Computed values

We ran r²SCAN on an In atom (bonded to 5 O; to 6 O without the defect; 2.45 Å from the defect) at an O vacancy (charge 0; the missing O was bonded to 3 In and 1 Zn; nearest metals Zn at 1.6 Å, In at 2.0 Å, In at 2.2 Å, In at 2.4 Å and In at 3.6 Å) in amorphous In-Ga-Zn oxide (In:Ga:Zn = 5:1:3) (remark: such values missed their lab check, which had only other elements; a learned potential made the glass; it may ionize in a larger cell) and found that its C_Q(¹¹⁵In) is 171 MHz and its asymmetry parameter of the nuclear quadrupole interaction is 0.51.
When pseudomorphic Rh/Hf(0001) is calculated with r2SCAN+rVV10 (remark: this method missed its lab check on wetting; the slab's magnetism may be an artefact), the layer 1 addition energy per atom, relative to the equilibrium bulk metal (negative: wets) is -0.90 eV, the per-atom energy of added monolayer 2 with the unstrained bulk metal as zero is 1.39 eV, the per-atom energy of added monolayer 3 with the unstrained bulk metal as zero is 0.45 eV, the first-monolayer wetting energy per unit area relative to the bulk metal (negative = wetting) is -1.64 J/m², the average energy per atom to desorb the whole first monolayer as free atoms is 6.69 eV and the energy change per atom on swapping the first monolayer with the substrate's outermost layer is -0.08 eV.
We ran PBE0-D3(BJ)/SMD//B3LYP-D4 on Si-Si bond cleavage in Si(SiH3)2(OH)-SiH3 (a cluster model of silicon) by HF2⁻ in aqueous solution (associative attack at 1 molar etchant, with 4 more water molecules included explicitly) (remark: this method missed its lab check; the change with temperature is unreliable) and found that its log10 of the pseudo-first-order Eyring rate constant per bond in s⁻¹ at 80 °C and 1 mol/L etchant is -0.1.
We ran RPBE on r2SCAN+rVV10 geometries on a shorted SrMoO3(001)/PbZr0.5Ti0.5O3(001)/SrMoO3(001) MFM stack (tetragonal P4mm ferroelectric, SrO electrode termination) (17 cation planes thick, ending in (Zr,Ti)O2, ordered alloy, cubic perovskite SrMoO3 strained to fit the film, abrupt single-domain model) (remark: the same calculation in r2SCAN+rVV10 missed its lab check; carriers spilled into the film in r2SCAN+rVV10, so barriers and fields reflect a pinned band edge, not the interface; includes any change in the interface's bonding) and found that its switching-induced shift of the electron injection barrier (P away from minus toward the electrode) is 1.63 eV.
We ran optB88-vdW//r2SCAN+rVV10 on the reaction [C2H3O2]* + RuCp2 → C5H5* + [C2H3O2]Ru(C5H5)* (RuCp2 = bis(cyclopentadienyl)ruthenium) at a full inhibitor layer of acetic acid (bound by AcOH → C2H3O2* + ½ H2; 5.6 per nm²) on clean TiN(100) (lateral cell area: 1.78 nm²) (remark: not checked against measurements; from a constrained structure, not a true saddle) and found that its ETS relative to the separated reactants is 3.41 eV and its transition-state energy relative to the adsorbed state is 4.04 eV.
We ran HSE06 on wurtzite AlN with Be on 4.17% of the cation sites and Sn on 4.17% of the cation sites (stress-free, one quasi-random Al44Be2Sn2N48 cell) (remark: the same calculation in r2SCAN+rVV10 missed its lab check) and found that its square of the thickness-mode electromechanical coupling factor kt is 6.8 %.
We ran r²SCAN on an O atom (bonded to 2 In and 1 Ga; to 2 In, 1 Ga and 1 Zn without the defect; 3.30 Å from the defect) at an O vacancy holding one H (charge -1; as H on metal; the missing O was bonded to 2 In and 1 Ga; nearest metals In at 1.6 Å, In at 2.0 Å, In at 2.9 Å, In at 3.5 Å and Ga at 3.5 Å) in low-density non-crystalline InGaZnO4 (mass density 5.24 g/cm³) (remark: such values missed their lab check; a learned potential made the glass; metals trap two of the electrons, and in HSE06 such forms are almost never as stable as charge +1) and found that its ¹⁷O quadrupole coupling C_Q (eQV_zz/h) is 2.82 MHz and its asymmetry parameter of the nuclear quadrupole interaction is 0.85.
When B on Ga's site next to Mg on Ga's site in wurtzite GaN (P63mc) (charge -1, C1 symmetry, local vibrational mode: the 7th highest of 8, in a phonon gap) is calculated with r²SCAN, the proportion of the vibrational mode's kinetic energy localised on the boron of the defect is 0.24, the normalized kinetic energy distribution (KED) weight in the mode for a neighboring N atom 1.69 Å away from the defect's B is 0.17, the normalized kinetic energy distribution (KED) weight in the mode for a neighboring N atom 1.67 Å away from the defect's B is 0.13, the normalized kinetic energy distribution (KED) weight in the mode for a neighboring N atom 1.71 Å away from the defect's B is 0.13, the normalized kinetic energy distribution (KED) weight in the mode for a neighboring N atom 1.59 Å away from the defect's B is 0.11 and the angle between the c axis and the displacement of the defect B atom is 51 degrees.
When monolayer WSe2 on a polar monolayer of α-In2Se3-type In2S3 (2×2 on √3×√3 cells, rotated by 30°, the polar layer strained to fit) is calculated with r2SCAN+rVV10 (remark: not checked against measurements), the biaxial strain of the α-In2Se3-type In2S3 layer is -1.38 % and the biaxial strain Δa/a0 of the WSe2 sheet is 0.00 %.
We ran ωB97M-V//ωB97X-D3(BJ) on removal of a neutral OH fragment from H3PO3⁺ in vacuum to leave HOPHO⁺ (parent molecule: phosphonic acid) (remark: not checked against measurements) and found that its D(0 K) is 2.66 eV.
When CF adsorbed on the clean Ru(0001) surface (coverage 0.99 × 10¹⁴ cm⁻², molecular state) is calculated with r2SCAN+rVV10, the surface distortion energy is 0.20 eV, the adsorbate deformation energy is 0.07 eV, the E_int between the deformed adsorbate and surface is -5.79 eV, the change in nonlocal dispersion energy on adsorption is -0.18 eV, the ΔE_ZPE on adsorption is 0.09 eV and the largest harmonic wavenumber of the adsorbed species is 1112 cm^-1.
When interstitial O at the Σ75 (3 -4 0)/(2 -11 10) 52.2° asymmetric grain boundary in CsCl-type RuAl (127 sites prescreened with a machine-learned potential, this one at rank 41 from the most stable, 0.75 solute atoms per square nanometre) is calculated with LAK + Landauer transport (remark: the same calculation in r2SCAN missed its lab check on pure metals' clean boundaries), the increase in resistance-area product over the clean boundary is 0.144 fΩ m², the specific resistance is 1.56 fΩ m², the mean reflection coefficient for electrons arriving from the (3 -4 0) grain is 67.8 %, the mean reflection coefficient for electrons arriving from the (2 -11 10) grain is 68.0 % and the Landauer conductance per unit area is 0.4358 ×10¹⁵ S/m².
When an osmium dopant on a silicon site in β-Si3N4 (P63/m, no. 176) (total magnetic moment 1 μB for q = +1 and 0 μB for q = 0) is calculated with DD-r2SCAN (remark: such barriers missed their lab check, and real ones can be far lower), the Marcus hole-capture barrier, q = 0 is 0.61 eV.
When ruthenium–silicon divacancy in Ru2Si (Pnma, no. 62) is calculated with r²SCAN (remark: this method missed its lab check on diffusion in compounds; its lowest form is 2 × Ru vacancy plus Ru on Si's site; a lower path may exist; uses lower magnetic states in which it wasn't relaxed), the migration barrier along the a axis is 2.18 eV, the sum of defect formation energy and migration barrier along a, stoichiometric crystal at 300 °C is 5.61 eV, the a-direction migration barrier Em (reference: lowest metastable intermediate on the path) is 1.78 eV, the saddle-point energy relative to the unreconstructed defect, along a is 1.64 eV, the activation energy for migration along [010] is 2.09 eV and the total diffusion barrier along the b axis including defect formation, at stoichiometry and 300 °C is 5.52 eV.
We ran RPBE//r2SCAN+rVV10 on the etch step (*O)3SiF + HCOOH(g) → (*O)2SiF(OCHO) + *OH (HCOOH breaking the Si-O back bond) on α-cristobalite SiO2(101) with 4.9 single silanols per nm² (1.63 nm² cell) (remark: r2SCAN+rVV10 missed its lab check on barriers) and found that its ΔE‡ relative to the adsorbed reactants is 1.70 eV, its TS energy relative to isolated reactants is 1.52 eV and its reverse barrier height is 0.04 eV.
When the aqueous conversion of [MoF3(OH)(H2O)2] (distorted octahedral, triplet) to [MoF3(OH)(H2O)2] (octahedral, singlet) is calculated with r2SCAN-D4/SMD//B3LYP-D4 with no outer waters (remark: not checked against measurements), the ΔG°(25 °C) is 104.6 kJ mol⁻¹.
When a fluorine dopant on an oxygen site in tetragonal TiSrO3 (I4/mcm, no. 140) (charge +1, on the O site with 2 Ti at 1.96 Å and 4 Sr at 2.67 to 2.85 Å) is calculated with r²SCAN, the Bader charge on a single O atom at 5.5 Å from the defect centre is -1.29 e.
We ran RPBE//rev-vdW-DF2 on surface decomposition of TiF2* to TiF* + F* on the Al termination of Al3Ti(110) (remark: this method puts whole depositions too far uphill) and found that its energy change of the surface reaction, each species adsorbed on its own is 0.44 eV.
When gaseous Bi(SiH3)2 (name: bis(silyl)bismuth) is calculated with ωB97M-V without VV10//ωB97X-D3(BJ), the permanent dipole moment (PDM) is 0.79 D.
We ran ωB97M-V/SMD//B3LYP-D4 with 12 explicit outer waters on the solution-phase equilibrium C7H5O2⁻ + [Zn(H2O)6]²⁺ ⇌ [Zn(C7H5O2)(H2O)5]⁺ + H2O (solvent: water) (ligand, in any protonation state: benzoate) (remark: this method missed its lab check; the method's mean absolute error on like measurements is 1.8 log units) and found that its log stability constant (log₁₀ K) at 25 °C is 4.5 and its standard Gibbs free energy of reaction at 25 °C is -25.8 kJ mol⁻¹.
When the reaction Rh(hfac)(CO)2(g) + 1/2 SiH4(g) → Rh(s) + 1/2 SiH3OC(CF3)(CHC(CF3)(O))(g) + 1/2 Hhfac(g) + 2 CO(g) (Hhfac: hexafluoroacetylacetone (enol), hfac: hexafluoroacetylacetonate) is calculated with ωB97M-V with measured sublimation enthalpies (remark: this method missed its lab check), the ΔHr at 298 K is -0.10 eV.
When Sn on N's site in TiAlN2 (I41/amd) (an ordered alloy) is calculated with r²SCAN, the net Bader charge of tin is -1.58 e, the local magnetic moment on Sn is 0.0 μB, the relaxation volume is 25.1 Å^3, the nearest Sn–Al separation is 2.30 Å, the nearest Sn–Ti separation is 2.35 Å and the nearest Sn–N separation is 2.91 Å.
We ran HSE06 on tetragonal (P42/nmc) ZrO2 with Ge on 12.5% of the cation sites, with the dopants clustered on neighbouring sites (stress-free, Zr28Ge4O64 cell) (remark: not checked against measurements) and found that its computed band gap (counting any defect levels) is 5.37 eV.
When the gas-phase formation of TiHCl3 and BH2CH3 from Ti(CH3)Cl3 and BH3 via ligand exchange is calculated with PW6B95-D3(BJ)//ωB97X-D3(BJ) (remark: not checked against measurements), the H(products) − H(reactants) at 298 K is 4.4 kJ mol⁻¹.